Q: What does DFT-r2SCAN give for a neutral Te-on-Se antisite (site 2 of 3) in Hf4S3Se3Te2 in P1 (24-atom cell, from the pure elements) (remark: doubtful: it includes the strain energy of another functional's geometry)?
A: The formation enthalpy is 1.01 eV.

Task: estimate the DFT-PBEsol result for a neutral V_{Y} center (next to 4 Ge and 8 Zn) in Y2Zn3Ge in Fmmm (36-atom supercell, referenced to the pure elements).
Answer: formation enthalpy 3.25 eV

Task: estimate the rVV10 result for a neutral Se_{S} center (site 2 of 3) in Ta2W2S3Se5 in P3m1 (36-atom supercell, referenced to the pure elements).
Answer: formation enthalpy 0.55 eV

Task: estimate the PET-OMat-S (machine-learned potential) result for a neutral Ta_{Hf} center in Hf2TaNb3C6 in P-3m1 (36-atom supercell, referenced to the pure elements).
Answer: formation enthalpy 0.85 eV

Task: estimate the DFT-HSE06 result for a neutral H interstitial in Ga6NAs4Sb in Cm (36-atom cell, from the pure elements) (remark: doubtful: it includes the strain energy of another functional's geometry).
Answer: formation enthalpy -0.37 eV

Task: estimate the DFT-r2SCAN result for a neutral V_{Ir} center in Ca5Ir2Bi in Fmmm (32-atom supercell, referenced to the pure elements).
Answer: formation enthalpy 1.16 eV

Q: What does rVV10 give for a neutral V_{N} center (next to 6 Sc) in YSc4AlN6 in Pm (24-atom supercell, referenced to the pure elements) (remark: doubtful: it includes the strain energy of another functional's geometry)?
A: The formation enthalpy is 4.02 eV.

Task: estimate the DFT-HSE06 result for a neutral Ti-on-Zn antisite (next to 3 Ti and 8 Zn) in TiZn6 in R-3m (28-atom cell, Zn-rich) (remark: doubtful: it includes the strain energy of another functional's geometry).
Answer: formation enthalpy 1.49 eV

Task: estimate the DFT-PBEsol result for a neutral Pd_{Te} center in Cs2PdSeTe in Imm2 (35-atom supercell, referenced to the pure elements).
Answer: formation enthalpy 2.50 eV

Q: What does DFT-PBEsol give for a neutral Cu_{Al} center (next to 3 Al, 7 Cu and 1 Ru) in RuCu4Al5 in Cm (30-atom supercell, referenced to the pure elements)?
A: The formation enthalpy is 1.07 eV.

Task: estimate the DFT-PBEsol result for a neutral Cr vacancy in Nb2CrFe3 in R-3m (24-atom cell, from the pure elements) (remark: doubtful: the cells may be in different spin or electronic states, so their differences needn't come from the stated change).
Answer: formation enthalpy 2.28 eV

Q: What does DFT-r2SCAN give for a neutral Zn vacancy in Cu2ZnSiSe2Te2 in Fmm2 (32-atom cell, from the pure elements) (remark: doubtful: it includes the strain energy of another functional's geometry)?
A: The formation enthalpy is 1.07 eV.

Task: estimate the DFT-PBEsol result for a neutral V_{Ni} center in Ni2Al9 in P2_1/c (44-atom supercell, Al-rich conditions).
Answer: formation enthalpy 0.60 eV

Task: estimate the r2SCAN+D3(BJ) result for a neutral F vacancy (site 2 of 3) in CsSc2F7 in Cmmm (30-atom cell, from the pure elements) (remark: doubtful: it includes the strain energy of another functional's geometry).
Answer: formation enthalpy 6.95 eV

Q: What does DFT-HSE06 give for a neutral V_{Zr} center in Zr4AlAs in P4/mcc (24-atom supercell, referenced to the pure elements) (remark: doubtful: it includes the strain energy of another functional's geometry)?
A: The formation enthalpy is 4.02 eV.

Q: What does MACE-MPA-0 (machine-learned potential) give for a neutral V_{O} center (site 2 of 4) in Ti3SiO8 in P2/m (48-atom supercell, referenced to the pure elements)?
A: The formation enthalpy is 3.80 eV.